First-principles data

When La3CuSnSe7 (space group P63, hexagonal) is calculated with DFT (r2SCAN), the lowest optical phonon frequency at Γ (imaginary shown as negative) is 38.38 1/cm, the mean electronic dielectric constant ε∞ is 7.953 and the polarization-averaged long-wavelength refractive index is 2.820.

We ran vdW-DF2 on CdPb3SSeTe2 (space group Cm, monoclinic) and found that its atomic volume is 36 Å3/atom.

We ran mTASK on Ga2Al2PSb3 (space group Pmm2) and found that its calculated band-gap energy is 0.9 eV.

When MgHg2S3 (space group P3m1, trigonal) is calculated with hybrid DFT (HSE06), the lowest optical phonon frequency at Γ (imaginary shown as negative) is 21.05 1/cm.

When Mo3N2 (space group R-3m, rhombohedral) is calculated with DFT (PBEsol), the formation energy per atom is -0.5 eV atom⁻¹.

We ran DFT (r2SCAN) on Sc4SbGaN2 (space group P-6m2, hexagonal) and found that its formation energy per atom is -1.4 eV atom⁻¹.

We ran optB88-vdW on KBiTe2 (space group R3m, rhombohedral) (at a pressure of 3 GPa) and found that its atomic volume is 35 Å3/atom.

We ran LDA+SOC on Ta2Nb2MoP5 (space group P-6m2, hexagonal) and found that its density of states N(E) averaged over approximately EF ± 0.2 eV is 0.274 states/eV per atom.

We ran BEEF-vdW on Li2RuIn (space group F-43m, cubic) and found that its formation energy per atom is 0.0 eV atom⁻¹.

When Cu7Ge (space group Fm-3m) is calculated with PET-OMat-S (machine-learned potential), the compression modulus is 124 GPa.

We ran DFT (r2SCAN) on chalcopyrite zinc tin nitride ((001) in-plane biaxial strain of -1%) (remark: without LO-TO splitting) and found that its highest Γ-point phonon frequency is 669 1/cm.

When Mg2NiN2 (space group C2/m, monoclinic) is calculated with r2SCAN+rVV10, the atomic volume is 12 Å3/atom.

When W2Mo2Ru3Pt (space group Cmm2, orthorhombic) is calculated with DFT (PBEsol), the Debye temperature from elastic constants is 418.5 K.

We ran PET-OMAD-S+D3(BJ) (machine-learned potential) on ordered Mg0.2Cd0.8Te (space group I-4, tetragonal) and found that its shear modulus (VRH average) is 11.67 GPa, its VRH Young's modulus is 32.16 GPa, its second-order elastic constant C11 is 56.08 GPa, its second-order elastic constant C12 is 35.73 GPa, its second-order elastic constant C13 is 39.31 GPa and its second-order elastic constant C33 is 52.19 GPa.

We ran DFT-LDA on CoNi (space group R-3m) and found that its atomic volume is 10 Å3/atom.

When NiPtAu8 (space group P4/m, tetragonal) is calculated with vdW-DF, the highest Γ-point phonon frequency of the simulation cell is 153.7 1/cm.